Simulation summary

V_O near the a-SiO2/a-InGaZnO4 interface, model 2, a-SiO2 side of interface 1, d = 0.4 Å
functional: TASK
remark: one site in one model; one charge is only metastable; includes a wider rearrangement of the stack; the same calculation in HSE06 missed its lab check
defect level (0/-1) above E_V of a-InGaZnO4: 3.72 eV
defect level (0/-2) above E_V of a-InGaZnO4: 3.22 eV